First-principles data

compound  space group  method  result
CuNbO3  C2/m, no. 12  the study of doping limits (r²SCAN, against HSE06's band edges)  n-type doping limit below the conduction-band bottom 0.86 eV; p-type doping limit above the valence-band top 0.83 eV
S3Sb8Se9  P-1, no. 2  the study of doping limits (r²SCAN+rVV10, against HSE06's band edges)  n-type doping limit below the conduction-band bottom 0.30 eV; p-type doping limit above the valence-band top 0.12 eV
CdZnSeS  R3m  the study of doping limits (r²SCAN, against HSE06's band edges)  n-type doping limit below the conduction-band bottom -0.46 eV; p-type doping limit above the valence-band top -0.39 eV
BeCdP4Sn2  I-4, no. 82  the study of doping limits (r²SCAN, against HSE06's band edges)  n-type doping limit below the conduction-band bottom 0.15 eV; p-type doping limit above the valence-band top 0.22 eV
cubic Ag2O  Pn-3m  the study of doping limits (r²SCAN, against HSE06's band edges)  n-type doping limit below the conduction-band bottom -0.53 eV; p-type doping limit above the valence-band top -0.35 eV
AlAs4GaIn2  P2221, no. 17  the study of doping limits (r²SCAN, against HSE06's band edges)  n-type doping limit below the conduction-band bottom -0.67 eV; p-type doping limit above the valence-band top -0.43 eV
O7PbTi3  P21/m, no. 11  the study of doping limits (r²SCAN, against HSE06's band edges)  n-type doping limit below the conduction-band bottom 0.48 eV; p-type doping limit above the valence-band top 0.81 eV
Ba3LiO6Sb  R-3c, no. 167  the study of doping limits (r²SCAN, against HSE06's band edges)  n-type doping limit below the conduction-band bottom 0.91 eV; p-type doping limit above the valence-band top 0.87 eV
BeCuGaSe3  Cm, no. 8  the study of doping limits (r²SCAN, against HSE06's band edges)  n-type doping limit below the conduction-band bottom 0.91 eV; p-type doping limit above the valence-band top -0.20 eV
Ac3GeKTe3  R3m, no. 160  the study of doping limits (r²SCAN+rVV10, against HSE06's band edges)  n-type doping limit below the conduction-band bottom -0.07 eV; p-type doping limit above the valence-band top 0.58 eV
GeO4Rb4  C2/c, no. 15  the study of doping limits (r²SCAN, against HSE06's band edges)  n-type doping limit below the conduction-band bottom -0.01 eV
Ni4Sb3Te6Y7  P31m, no. 157  the study of doping limits (r²SCAN+rVV10, against HSE06's band edges)  n-type doping limit below the conduction-band bottom -0.58 eV
AlNbN2  P63/mmc  the study of doping limits (r²SCAN, against HSE06's band edges)  n-type doping limit below the conduction-band bottom 0.32 eV
Ga2HfS2Se2  R3m, no. 160  the study of doping limits (r²SCAN+rVV10, against HSE06's band edges)  n-type doping limit below the conduction-band bottom -1.39 eV
N3ScY2  P-3m1, no. 164  the study of doping limits (r²SCAN, against HSE06's band edges)  n-type doping limit below the conduction-band bottom -2.31 eV; p-type doping limit above the valence-band top 0.16 eV; higher doping limit 0.16 eV
BiCsO2  C2/c, no. 15  the study of doping limits (r²SCAN, against HSE06's band edges)  n-type doping limit below the conduction-band bottom 0.40 eV
K2Se4SiZn  I-42m, no. 121  the study of doping limits (r²SCAN, against HSE06's band edges)  n-type doping limit below the conduction-band bottom 1.72 eV
Cd3HgSe4  P-43m, no. 215  the study of doping limits (r²SCAN+rVV10, against HSE06's band edges)  n-type doping limit below the conduction-band bottom -0.57 eV; p-type doping limit above the valence-band top -0.09 eV; higher doping limit -0.09 eV
Cs2Ca2BiSb  Pmma  the study of doping limits (r²SCAN+rVV10, against HSE06's band edges)  n-type doping limit below the conduction-band bottom -0.69 eV; p-type doping limit above the valence-band top 0.00 eV
As2CuGa3Se2  P-4m2, no. 115  the study of doping limits (r²SCAN, against HSE06's band edges)  n-type doping limit below the conduction-band bottom 0.07 eV; p-type doping limit above the valence-band top -0.11 eV
Br3CdIn  Pnma, no. 62  the study of doping limits (r²SCAN+rVV10, against HSE06's band edges)  n-type doping limit below the conduction-band bottom 0.29 eV
Cu2InO6ScSe2Sr4  P21/m, no. 11  the study of doping limits (r²SCAN, against HSE06's band edges)  n-type doping limit below the conduction-band bottom 1.78 eV
Ag2AsCuS4  I-42m, no. 121  the study of doping limits (r²SCAN, against HSE06's band edges)  n-type doping limit below the conduction-band bottom 0.21 eV
Al7BN8  Cm, no. 8  the study of doping limits (r²SCAN, against HSE06's band edges)  n-type doping limit below the conduction-band bottom 0.97 eV